Within revPBE+D3(BJ), a two-dimensional (2D) nanosheet of In3AlGa2Se6 (remark: doubtful: it includes the strain energy of another functional's geometry) is found to have a mixing energy relative to isostructural InGaSe2 and InAlSe2 sheets of -2.690 meV per atom.
Within revTPSS, a sheet of In3Al2GaSe6 (remark: doubtful: it includes the strain energy of another functional's geometry) is found to have a mixing energy relative to isostructural InGaSe2 and InAlSe2 sheets of -8.457 meV per atom.